DFT results

crystal & symmetry & case & method & result \\
\hline
tetragonal KCoO2 & #129 & double counting: following, kelvin: 600 & PBEsol+DMFT at 600 K, paramagnetic & DMFT bandgap Eg in the PM phase 2.6 eV; largest long-lived local moment along one axis in paramagnetic DMFT 3.6 μB; largest unscreened (instantaneous) local moment along one axis within DMFT 3.68 μB \\
TiRu2Os3Al4 & P4/mmm & - & r²SCAN & bulk elastic modulus 243 GPa \\